tetragonal Zr-Pd-Bi compound ZrPd14Bi (P4/mmm, #123), neutral vacant Pd site (site 2 of 5), 32-atom cell | r²SCAN | mean outward shift of the defect site's first shell of neighbours -0.015 Å | largest shift of a host atom 0.037 Å
beta-niobium hemicarbide | HSE | density of states within about 0.2 eV of the Fermi level 0.329 states/eV per atom
orthorhombic Ru-Co-Ni compound RuCo4Ni3 (Pmm2, #25) | r²SCAN (remark: doubtful) | shear modulus (Hill average) 87.28 GPa | Young's modulus (Hill average) 230.9 GPa | Poisson's ratio (Hill average) 0.323 | longitudinal speed of sound in a polycrystal 5.910 km/s | transverse speed of sound in a polycrystal 3.023 km/s | elastic Debye temperature 451.4 K
ZnS (P3m1), Sn substituting for S (site 8 of 8), 12.5% Sn | r²SCAN | lattice constant a 3.789 Å | lattice constant c 26.19 Å | mean distance from the doped site to its 4 nearest neighbours 2.710 Å | change in volume per atom 3.988 %
Y3Co7Ni2 (C2/m), neutral Ni vacancy, 36-atom cell | r²SCAN | mean outward shift of the defect site's first shell of neighbours -0.031 Å | largest shift of a host atom 0.242 Å
cubic Zr-Cu-Ga compound ZrCu2Ga (Fm-3m, #225), (110) surface, 8.7 Å film | r2SCAN+SOC | work function 4.5 eV
Cs3GaF6 (R-3), (11-20) surface, 10.1 Å film | LDA (remark: doubtful: it includes the strain energy of another functional's geometry) | surface energy 0.3 J/m2
WInO4 (P-3m1) | LDA | calculated band gap 4.1 eV
Ba2AuGa3Ge4 (P-4m2), neutral Ga vacancy (5-fold site), 40-atom cell, from the pure elements | r2SCAN+SOC (remark: doubtful: it includes the strain energy of another functional's geometry) | formation energy 1.1 eV
K2GeSe3 (P-1), Sr substituting for K (site 1 of 2), 1 in 12 | r²SCAN | calculated widest gap near the Fermi level 1.812 eV | calculated gap between filled and empty levels 0.000 eV
Ag6ZnSn2 (Immm), neutral Zn-on-Ag antisite (11-fold site), 27-atom cell, from the pure elements | PET-OMat-S (machine-learned potential) | formation energy 0.1 eV
orthorhombic La-Ir-Cu compound La4Ir3Cu (Pmm2, #25) | GGA-PBEsol | density of states within about 0.4 eV of the Fermi level 0.555 states/eV per atom
PtPd2Ag6 (C2/m) | GGA-PBEsol | bulk modulus 151 GPa
tetragonal Sr-Ag-Al-Ga compound SrAgAl5Ga (P4mm, #99) | r2SCAN+SOC | density of states within about 0.4 eV of the Fermi level 0.242 states/eV per atom | energy of mixing from SrAgAl6 and SrAgGa6 in the P4/mmm structure -45.44 meV/atom
triclinic Al1 As2 B1 (P1, #1), neutral H interstitial defect, 24-atom cell, from the pure elements | GGA-PBEsol | formation energy 1.1 eV
chalcopyrite silver indium disulfide (I-42d, #122), substitutional Pd impurity at the In site, 1 in 10 | PBEsol+DMFT | largest lasting moment of a d shell in the paramagnet 0.239 μB | largest instantaneous moment of a d shell 0.832 μB